First-principles data

r²SCAN+rVV10 gives Ca2CdAs2 (Cmc21) a density of 4.54 g/cm³, an energy above competing phases of -51 meV/atom and a cohesive energy of 3.50 eV/atom.
r2SCAN meta-GGA gives lead indium sulfide (PbIn2S4) (Pnma) a density of 5.93 g/cm³, an energy above competing phases of -4 meV/atom and a cohesive energy of 3.52 eV/atom. Measurements on PbIn2S4 (monoclinic) find a density of 5.5 g/cm³.
r²SCAN+rVV10 predicts that Ca2P2Se6 (P21/c) has a density of 4.14 g/cm³, an energy above competing phases of -94 meV/atom and a cohesive energy of 3.84 eV/atom.
r²SCAN+rVV10 gives the Hf-Nb-In compound Hf2NbIn (Fm-3m) a density of 11.54 g/cm³, an energy above competing phases of 90 meV/atom, a cohesive energy of 5.80 eV/atom and a states at Fermi level of 0.75 per eV per atom.
r2SCAN meta-GGA predicts that Lu2SnC (P63/mmc) has a density of 9.73 g/cm³, an energy above competing phases of -55 meV/atom, a cohesive energy of 5.60 eV/atom and a states at Fermi level of 0.29 per eV per atom.
r²SCAN+rVV10 gives AlB3O6 (Iba2) a density of 2.82 g/cm³ and a cohesive energy of 6.57 eV/atom.
r²SCAN+rVV10 gives strontium tin sulfide (SrSn3S4) (R3m) a density of 4.49 g/cm³, an energy above competing phases of 43 meV/atom and a cohesive energy of 4.06 eV/atom.
rev-vdW-DF2 predicts that Ca3Cu2O5 (Immm) has a density of 4.47 g/cm³ and an energy above competing phases of 16 meV/atom.
DFT (PBEsol) predicts that sodium zirconium nitride (NaZr2N3) (Immm) has a density of 5.67 g/cm³.
r²SCAN+rVV10 predicts that F4NaSeTa (Cc) has a density of 4.74 g/cm³, an energy above competing phases of 124 meV/atom and a cohesive energy of 5.04 eV/atom.
r²SCAN+rVV10 predicts that Br3CaInSe (P3m1) has a density of 4.10 g/cm³, an energy above competing phases of 34 meV/atom and a cohesive energy of 3.54 eV/atom.
r²SCAN+rVV10 predicts that ZrBr4 (I4/mmm) has a density of 4.37 g/cm³, an energy above competing phases of 160 meV/atom and a cohesive energy of 3.80 eV/atom. As measured, ZrBr4 (Pa-3) has a cohesive energy of 3.75 eV per atom (heats of formation). As measured, ZrBr4 (cubic, Pa-3) has a density of 3.98 g/cm³ (298 K).
r2SCAN meta-GGA predicts that potassium palladium hydride (K3Pd2H3) (R-3m) has a density of 3.52 g/cm³, a cohesive energy of 2.33 eV/atom and a states at Fermi level of 0.258 per eV per atom.
r²SCAN+rVV10 predicts that cesium lutetium hafnium sulfide (Cs3Lu3Hf2S10) (Cm) has a density of 5.14 g/cm³, an energy above competing phases of -30 meV/atom and a cohesive energy of 5.41 eV/atom.
r²SCAN+rVV10 gives tantalum lead selenide (TaPb7Se2) (P3m1) a density of 10.65 g/cm³, an energy above competing phases of 15 meV/atom, a cohesive energy of 3.84 eV/atom and a states at Fermi level of 0.45 per eV per atom.
r2SCAN meta-GGA predicts that ordered In0.5Ga0.5 (P4/mmm) (spin-paired calculation) has a density of 6.92 g/cm³, a cohesive energy of 2.51 eV/atom and a states at Fermi level of 0.395 per eV per atom.
vdW-DF3-opt2 gives K2CdI2F2 (I4/mmm) a density of 4.35 g/cm³ and an energy above competing phases of 0 meV/atom.
r2SCAN meta-GGA gives ordered LiSn0.5Ge0.5 (I4/mmm) a density of 4.70 g/cm³, an energy above competing phases of 41 meV/atom, a cohesive energy of 2.85 eV/atom and a states at Fermi level of 0.29 per eV per atom.
r2SCAN meta-GGA gives tantalum hydride (TaH2) (Fm-3m) a density of 13.25 g/cm³ and a states at Fermi level of 0.35 per eV per atom.
r2SCAN meta-GGA predicts that La2Th2O4Te3 (I4/mmm) has a density of 8.03 g/cm³, an energy above competing phases of 67 meV/atom and a cohesive energy of 6.52 eV/atom.
r2SCAN meta-GGA gives bismuth gallium oxide (BiGaO3) (Pmc21) a density of 8.17 g/cm³ and a cohesive energy of 4.38 eV/atom.
r2SCAN meta-GGA predicts that BrCu5Te2 (P212121) has a density of 7.03 g/cm³ and a cohesive energy of 3.25 eV/atom.
r2SCAN meta-GGA predicts that ThCr2Si2-type Co2P2Sr (I4/mmm) has a density of 5.39 g/cm³, an energy above competing phases of -72 meV/atom, a cohesive energy of 4.45 eV/atom and a states at Fermi level of 0.47 per eV per atom.
r2SCAN meta-GGA gives the Pa-Co compound PaCo2 (Fd-3m) a density of 13.72 g/cm³, an energy above competing phases of 36 meV/atom, a cohesive energy of 5.47 eV/atom and a states at Fermi level of 0.67 per eV per atom.
r2SCAN meta-GGA gives K2ThO3 (C2/c) a density of 5.33 g/cm³, an energy above competing phases of -85 meV/atom and a cohesive energy of 5.51 eV/atom. Measurements on K2ThO3 (C2/c) find a density of 5.4 g/cm³ (monoclinic, Li2TiO3 type, experimental density).
r2SCAN meta-GGA predicts that antiperovskite Sc3InC (Pm-3m) has a density of 4.62 g/cm³, an energy above competing phases of -174 meV/atom and a states at Fermi level of 0.07 per eV per atom.
r2SCAN meta-GGA predicts that Ag2S4SiZn (Pc) has a density of 4.36 g/cm³, an energy above competing phases of -15 meV/atom and a cohesive energy of 3.58 eV/atom. Experiment gives it a density of 4.366 g/cm³ (monoclinic, calculated from X-ray cell).
r²SCAN+rVV10 gives MnP-type AsV (spin-paired calculation) a density of 6.96 g/cm³, a cohesive energy of 4.59 eV/atom and a states at Fermi level of 0.407 per eV per atom. When AsV (Pnma) is measured, the density is 6.28 g/cm³.
r²SCAN+rVV10 predicts that radium cadmium arsenide (RaCd2As2) (I4/mmm) has a density of 7.39 g/cm³, an energy above competing phases of 15 meV/atom and a cohesive energy of 2.81 eV/atom.
r2SCAN meta-GGA gives vanadium oxide (V2O5) (I4/m) (spin-paired calculation) a density of 3.54 g/cm³ and a cohesive energy of 5.80 eV/atom. Experiment gives V2O5 (orthorhombic, Pmmn) a density of 3.35 g/cm³ and a cohesive energy of 3802 kJ/mol (atomization energy at 0 K).
r²SCAN+rVV10 gives potassium niobium chloride (KNbCl6) (I-4) a density of 2.50 g/cm³ and a cohesive energy of 3.73 eV/atom.
r2SCAN meta-GGA predicts that ordered In0.5Ga0.5S (P63mc) has a density of 4.14 g/cm³, an energy above competing phases of 37 meV/atom and a cohesive energy of 3.49 eV/atom.